Task: estimate the r2SCAN ΔSCF on r2SCAN+rVV10 geometries result for a Cl atom (in AlCl2; bonded to Al) of reacted AlCl3 (split into AlCl2 (on Ga and O) and Cl (on Ga)) on clean β-Ga2O3(010) surface (adsorbed at an areal density of 0.73/nm²) (remark: not checked against measurements; the surface is metastable, as it has a lower form; other products may be lower).
Answer: Cl 2p3/2 BE shift (reference: Cl attached to Al in AlCl3 vapor) -1.45 eV, initial-state contribution to the Cl 2p3/2 core-level shift relative to Cl bonded to Al in gas-phase AlCl3 -0.41 eV and final-state component ΔE_final of the Cl 2p3/2 shift from Cl bonded to Al in AlCl3 gas -1.04 eV

Q: What does PBEsol on HSE06 geometries give for Os substituting for Ga (Os_Ga) in ZB gallium monoarsenide (charge 0, spin 1/2, about C3v symmetry, nucleus: Ga with 4 As at 2.45 Å, 8.09 Å from the atom with the most spin, mean of 3 alike) (remark: sensitive to the k-mesh)?
A: The spin density integrated over the atom's Voronoi cell is 0.007 electrons.